DFT results

Crystal & Symmetry & Method & Result \\
\hline
Zn2C8O8N12H20ICl3 & P1 & HSE06+D3 & calculated minimum vertical gap between the valence and conduction bands 5.42 eV; calculated Eg (with SOC) 5.13 eV; crystal density 2.22 g cm⁻³; energy above the convex hull of competing phases 24 meV per atom \\
Ge4 Ir1 Pt3 Se4 & P1 & r²SCAN+rVV10 & bulk modulus B0 143 GPa \\